Computed values

RPBE ΔSCF on r2SCAN+rVV10 geometries run on bare Co(0001), surface Co atom (bonded to 9 Co, and to Cl and Ti of the adsorbate; 0.1 Å above the adsorbate-free surface's top heavy atom; one of 2 alike) beside the adsorbed product of the step TiCl3* → TiCl2* + Cl* (earlier: TiCl4 dissociates at its bond to Cl), coverage 1.19 per nm² (remark: its lab check passed, but had no case like this; the product may have lower forms; about the mean of a spin-split line) finished: Co 2p3/2 chemical shift referenced to the substrate's own Co 2p3/2 line = -0.14 eV